N-substituted 4H-SiC (P63mc, 2.08% of C atoms replaced, dopant density 1.0×10²¹ cm⁻³), periodic supercell, dopant charge state q = 0, k site next to 4 Si, undoped r2SCAN cell parameters, site point group 3m, SOC not included by LAK on r2SCAN geometries (remark: the same calculation in HSE06 missed its lab check; another form is close in energy, and other methods may prefer it) -> optical effective mass along c (undoped host with as many electrons in rigid bands) 0.625 m_e, optical effective mass perpendicular to c (undoped host with as many electrons in rigid bands) 0.387 m_e
hydroxylated (0001) surface of α-Al2O3 (15.3 bridging OH per nm²) after OH-to-Cl exchange of 0.7 per nm², reaction OH(surface) + HCl(g) → Cl(surface) + H2O(g), surface area of 1.37 nm² per cell by HSE06//r2SCAN+rVV10 (remark: not checked against measurements) -> mean reaction energy (from zero up to this coverage) 0.32 eV